We ran SevenNet-0 (machine-learned potential) on ZrW2MoN4 in P2/m (+0.8% uniaxial strain along [100]) and found that its energy difference ΔE with respect to the unstrained lattice is 0.705 meV/atom and its uniaxial stress (tension positive) is 2.679 GPa.